| Crystal | System | Method | Remark | Specific resistance [fΩ m²] | Mean electron reflection probability [%] | Landauer conductance per area [×10¹⁵ S/m²] |
|---|---|---|---|---|---|---|
| Si-terminated fluorite CoSi$_{2}$(111)/H/Si-terminated fluorite CoSi$_{2}$(111) junction with 8.2 H atoms/nm² | listed from the bottom up, close-packed rows parallel, the two leads aligned | PBEsol + Landauer transport | the same calculation in r2SCAN missed its lab check on sharp joins of pure metals; an idealized interface | 2.33 | 66.1 | 0.2835 |